r2SCAN+rVV10 run on Ge4Se3S (P-1), Ru on Ge's site, an ordered alloy, on the 2i site with 1 S + 2 Se neighbours at a mean 2.53 Å finished: d_min(Ru–S), q = 0 = 2.45 Å, Ru dopant offset from the lattice site at q = 0 = 0.94 Å, d_min(Ru–S), q = -1 = 2.46 Å, Ru dopant offset from the lattice site at q = -1 = 0.92 Å